DFT results

monoclinic HfO2 (P21/c), vacancy of Hf next to a vacancy of O, charge -3, spin 1/2, on the O site with 3 Hf at a mean 2.08 Å, about C1 symmetry
functional: HSE
total spin population on the Hf atoms: 0.69 electrons
total spin population on the O atoms: 0.31 electrons